r2SCAN+rVV10 on rev-vdW-DF2 geometries run on bare α-Al₂O₃(1-102) slab, ordered monolayer of the amine C12H27N (R-NH2 → RNH2*, R = dodecyl) (remark: not checked against measurements; a small difference, which magnifies errors) finished: reaction energy per additional molecule as coverage goes from 2.74 to 4.11 nm⁻² (negative if favourable) = -3.0 eV
r2SCAN+rVV10 on rev-vdW-DF2 geometries run on bare tetragonal SrTiO3(001), SrO-ended, ordered monolayer of the phosphonic acid C8H19O3P (R-PO(OH)2 → RPO3H* + H*, R = octyl, H* on a surface anion) (remark: not checked against measurements; a small difference, which magnifies errors) finished: reaction energy per additional molecule as coverage goes from 3.30 to 4.95 nm⁻² (negative if favourable) = -3.2 eV
rev-vdW-DF2 run on clean MgO(100) surface, ordered monolayer of the alcohol C8H18O (R-OH → RO* + H*, R = octyl, H* on a surface anion) (remark: not checked against measurements; a small difference, which magnifies errors; at one density or more, protons moved, so the layer isn't quite the equation's product) finished: reaction energy per additional molecule as coverage goes from 3.25 to 3.79 nm⁻² (negative if favourable) = -1.1 eV, reaction energy per additional molecule as coverage goes from 3.79 to 4.55 nm⁻² (negative if favourable) = -1.9 eV
BEEF-vdW on rev-vdW-DF2 geometries run on bare Ni(111), ordered monolayer of the carboxylic acid C5H10O2 (R-COOH → RCOO* + ½ H2, R = butyl) (remark: not checked against measurements; a small difference, which magnifies errors) finished: reaction energy per additional molecule as coverage goes from 3.85 to 4.81 nm⁻² (negative if favourable) = -0.9 eV, reaction energy per additional molecule as coverage goes from 4.81 to 5.50 nm⁻² (negative if favourable) = 0.5 eV
optB88-vdW on rev-vdW-DF2 geometries run on H-covered diamond(111) with one H per top C site, ordered monolayer of the alkyne C10H18 (C-H* + R-C≡CH → C-CH=CHR*, R = octyl) (remark: not checked against measurements; a small difference, which magnifies errors) finished: reaction energy per additional molecule as coverage goes from 3.65 to 4.56 nm⁻² (negative if favourable) = -2.3 eV, reaction energy per additional molecule as coverage goes from 4.56 to 5.21 nm⁻² (negative if favourable) = -2.0 eV
BEEF-vdW on rev-vdW-DF2 geometries run on clean RuAl(110) surface, ordered monolayer of the alkyne C20H38 (R-C≡CH → RCC* + ½ H2, R = octadecyl) (remark: not checked against measurements; r2SCAN+rVV10's magnetism here may be an artefact; a small difference, which magnifies errors) finished: reaction energy per additional molecule as coverage goes from 3.19 to 3.99 nm⁻² (negative if favourable) = -3.8 eV, reaction energy per additional molecule as coverage goes from 3.99 to 5.32 nm⁻² (negative if favourable) = -2.1 eV
optB88-vdW on rev-vdW-DF2 geometries run on clean tetragonal W₂N(001) with the β-Mo₂N structure, ordered monolayer of the amine C8H19N (R-NH2 → RNH2*, R = octyl) (remark: not checked against measurements; the uncoated surface has a lower, rebuilt form; a small difference, which magnifies errors) finished: reaction energy per additional molecule as coverage goes from 3.64 to 5.46 nm⁻² (negative if favourable) = -2.0 eV
BEEF-vdW on rev-vdW-DF2 geometries run on HfO₂(-111) (monoclinic, clean surface), ordered monolayer of the phosphonic acid C6H2F5O3P (R-PO(OH)2 → RPO3H* + H*, R = pentafluorophenyl, H* on a surface anion) (remark: not checked against measurements; a small difference, which magnifies errors; at one density or more, protons moved, so the layer isn't quite the equation's product) finished: reaction energy per additional molecule as coverage goes from 2.29 to 3.44 nm⁻² (negative if favourable) = -2.1 eV
optB88-vdW on rev-vdW-DF2 geometries run on bare Re(0001) substrate, ordered monolayer of the phosphonic acid C6H7O3P (R-PO(OH)2 → RPO3H* + ½ H2, R = phenyl) (remark: not checked against measurements; a small difference, which magnifies errors) finished: reaction energy per additional molecule as coverage goes from 3.81 to 4.36 nm⁻² (negative if favourable) = -3.4 eV, reaction energy per additional molecule as coverage goes from 4.36 to 5.08 nm⁻² (negative if favourable) = -3.5 eV
rev-vdW-DF2 run on clean ZrN(100) surface, ordered monolayer of the thiol C12H26S (R-SH → RS* + ½ H2, R = dodecyl) (remark: not checked against measurements; a small difference, which magnifies errors) finished: reaction energy per additional molecule as coverage goes from 3.18 to 3.82 nm⁻² (negative if favourable) = -3.1 eV, reaction energy per additional molecule as coverage goes from 3.82 to 4.77 nm⁻² (negative if favourable) = -2.5 eV
BEEF-vdW on rev-vdW-DF2 geometries run on clean TiC(100) surface, ordered monolayer of the thiol C18H38S (R-SH → RS* + ½ H2, R = octadecyl) (remark: not checked against measurements; a small difference, which magnifies errors) finished: reaction energy per additional molecule as coverage goes from 3.57 to 4.29 nm⁻² (negative if favourable) = 0.7 eV, reaction energy per additional molecule as coverage goes from 4.29 to 5.36 nm⁻² (negative if favourable) = -1.4 eV
BEEF-vdW on rev-vdW-DF2 geometries run on rutile TiO₂, clean (110) surface, ordered monolayer of the carboxylic acid C13H26O2 (R-COOH → RCOO* + H*, R = dodecyl, H* on a surface anion) (remark: not checked against measurements; sensitive to the slab's thickness; a small difference, which magnifies errors) finished: reaction energy per additional molecule as coverage goes from 2.61 to 3.49 nm⁻² (negative if favourable) = -2.1 eV